Calculated properties

| formula | symmetry | functional | result |
|---|---|---|---|
| Sr₂LaMoO₆ | #14 | r2SCAN+U | elastic constant (C46) 10.8 GPa |
| Ca₂B₅ | #15 | DFT-r2SCAN | elastic constant (C44) 75.9 GPa; elastic constant (C55) 95.3 GPa; elastic constant (C66) 30.4 GPa; elastic constant (C15) 57.3 GPa; elastic constant (C25) -14.3 GPa; elastic constant (C35) -22.3 GPa |
| LaYNi | #11 | DFT-r2SCAN | elastic constant (C46) -8.3 GPa |
| YMgTiS₄ | #74 | DFT-r2SCAN | elastic constant (C44) 34.6 GPa; elastic constant (C55) 35.2 GPa; elastic constant (C66) 18.6 GPa |
| VMoRhIr | #47 | DFT-r2SCAN | elastic constant (C11) 488 GPa; elastic constant (C12) 209 GPa; elastic constant (C13) 199 GPa; elastic constant (C22) 401 GPa; elastic constant (C23) 268 GPa; elastic constant (C33) 394 GPa |
| C₁₂H₁₀Br₂N₂ | #14 | r2SCAN+rVV10 | elastic constant (C46) 3.6 GPa |
| YHfAg₆ | #25 | DFT-r2SCAN | elastic constant (C11) 181 GPa; elastic constant (C12) 71.2 GPa; elastic constant (C13) 67.7 GPa; elastic constant (C22) 137 GPa; elastic constant (C23) 84.2 GPa; elastic constant (C33) 165 GPa |
| CsCa(N₃)₃·H₂O | #2 | DFT-r2SCAN | elastic constant (C11) 50.3 GPa; elastic constant (C12) 11.7 GPa; elastic constant (C13) 5.2 GPa; elastic constant (C22) 35.1 GPa; elastic constant (C23) 13.3 GPa; elastic constant (C33) 23.3 GPa |
| La4Pd12Sn | Im-3m | DFT-r2SCAN | elastic constant (C11) 149 GPa; elastic constant (C12) 104 GPa; elastic constant (C44) 17.1 GPa |
| FeNbTe₃ | #11 | r2SCAN+rVV10 | elastic constant (C46) -4.7 GPa |
| ordered AuIn₀.₅Ga₀.₅Te₂ | #82 | r2SCAN+rVV10 | elastic constant (C11) 69.3 GPa; elastic constant (C12) 47.0 GPa; elastic constant (C13) 47.2 GPa; elastic constant (C33) 67.1 GPa; elastic constant (C44) 24.1 GPa; elastic constant (C66) 25.7 GPa |
| Tl₂SeO₄ | #19 | DFT-r2SCAN | elastic constant (C11) 37.9 GPa; elastic constant (C12) 16.7 GPa; elastic constant (C13) 21.9 GPa; elastic constant (C22) 38.3 GPa; elastic constant (C23) 18.9 GPa; elastic constant (C33) 36.4 GPa |
| BaCa₇Mg₅ | #44 | DFT-r2SCAN | elastic constant (C11) 39.3 GPa; elastic constant (C12) 15.3 GPa; elastic constant (C13) 11.5 GPa; elastic constant (C22) 41.7 GPa; elastic constant (C23) 7.6 GPa; elastic constant (C33) 46.4 GPa |
| Fe3CrV4O16 | C2 | r2SCAN+U | elastic constant (C46) 1.4 GPa |
| Ca₂ZnN | #63 | DFT-r2SCAN | elastic constant (C44) 3.6 GPa; elastic constant (C55) 28.6 GPa; elastic constant (C66) 27.4 GPa |
| MgRhF₆ | #148 | DFT-r2SCAN | elastic constant (C15) -0.8 GPa |
| NaZn(OH)3·3H2O | P-1 | r2SCAN+rVV10 | elastic constant (C11) 50.3 GPa; elastic constant (C12) 22.6 GPa; elastic constant (C13) 17.5 GPa; elastic constant (C22) 64.5 GPa; elastic constant (C23) 25.7 GPa; elastic constant (C33) 49.9 GPa |
| FeCu₂Al₃ | #123 | DFT-r2SCAN | elastic constant (C11) 216 GPa; elastic constant (C12) 100 GPa; elastic constant (C13) 96.6 GPa; elastic constant (C33) 197 GPa; elastic constant (C44) 121 GPa; elastic constant (C66) 133 GPa |
| C₂₈H₂₆Cu₂N₆S₄ | #2 | r2SCAN+rVV10 | elastic constant (C45) 2.9 GPa; elastic constant (C46) -0.6 GPa; elastic constant (C56) -1.1 GPa |
| Ca₂MnSbO₆ | #11 | r2SCAN+U | elastic constant (C46) 4.0 GPa |
| Mg₃Rh₄Sb | #166 | DFT-r2SCAN | elastic constant (C11) 266 GPa; elastic constant (C12) 93.5 GPa; elastic constant (C13) 81.3 GPa; elastic constant (C33) 278 GPa; elastic constant (C44) 76.6 GPa; elastic constant (C14) -6.6 GPa |
| C₇H₇Cl₂NO₂S | #2 | r2SCAN+rVV10 | elastic constant (C11) 17.5 GPa; elastic constant (C12) 9.5 GPa; elastic constant (C13) 10.3 GPa; elastic constant (C22) 14.9 GPa; elastic constant (C23) 9.9 GPa; elastic constant (C33) 25.8 GPa |
| La₄YSn₃ | #140 | DFT-r2SCAN | elastic constant (C11) 102 GPa; elastic constant (C12) 35.1 GPa; elastic constant (C13) 28.6 GPa; elastic constant (C33) 73.7 GPa; elastic constant (C44) 13.3 GPa; elastic constant (C66) 18.1 GPa |
| YCuO₃ | #57 | DFT-r2SCAN | elastic constant (C11) 190 GPa; elastic constant (C12) 105 GPa; elastic constant (C13) 97.0 GPa; elastic constant (C22) 222 GPa; elastic constant (C23) 73.9 GPa; elastic constant (C33) 378 GPa |
| Rh₅Pt | #65 | DFT-r2SCAN | elastic constant (C11) 434 GPa; elastic constant (C12) 204 GPa; elastic constant (C13) 205 GPa; elastic constant (C22) 431 GPa; elastic constant (C23) 205 GPa; elastic constant (C33) 434 GPa |
| Tl₄GeS₄ | #9 | r2SCAN+rVV10 | elastic constant (C11) 27.3 GPa; elastic constant (C12) 17.5 GPa; elastic constant (C13) 23.6 GPa; elastic constant (C22) 35.3 GPa; elastic constant (C23) 16.4 GPa; elastic constant (C33) 34.3 GPa |
| AgTeO₄ | #29 | DFT-r2SCAN | elastic constant (C44) 23.0 GPa; elastic constant (C55) 48.4 GPa; elastic constant (C66) 141 GPa |
| Co₂Ga | #139 | DFT-r2SCAN | elastic constant (C11) 186 GPa; elastic constant (C12) 132 GPa; elastic constant (C13) 153 GPa; elastic constant (C33) 223 GPa; elastic constant (C44) 111 GPa; elastic constant (C66) 124 GPa |
| BaAg₂GeTeSe₃ | #1 | r2SCAN+rVV10 | elastic constant (C24) -5.4 GPa; elastic constant (C25) 4.2 GPa; elastic constant (C26) -6.7 GPa; elastic constant (C34) -4.4 GPa; elastic constant (C35) 8.5 GPa; elastic constant (C36) -2.1 GPa |
| ErAu₂In | #225 | DFT-r2SCAN | elastic constant (C11) 123 GPa; elastic constant (C12) 98.9 GPa; elastic constant (C44) 39.0 GPa |
| ordered Ba₀.₅Sr₀.₅Al₂ | #44 | DFT-r2SCAN | elastic constant (C44) 37.2 GPa; elastic constant (C55) 47.6 GPa; elastic constant (C66) 37.8 GPa |
| RbAuBr₃ | #12 | r2SCAN+rVV10 | elastic constant (C44) 7.4 GPa; elastic constant (C55) 11.3 GPa; elastic constant (C66) 6.5 GPa; elastic constant (C15) 2.6 GPa; elastic constant (C25) -7.1 GPa; elastic constant (C35) 0.0 GPa |